Computed values

Cu3Ni [P2/m, no. 10]
functional: DFT-r2SCAN
CIELAB lightness L*: 85
CIELAB a* (+ red, − green): 0.00
CIELAB yellow-blue coordinate b*: 5
CIELAB chroma: 5

Pt2La5 [C2/c, no. 15]
functional: DFT-r2SCAN
calculated fundamental gap including spin–orbit effects: 0.00 eV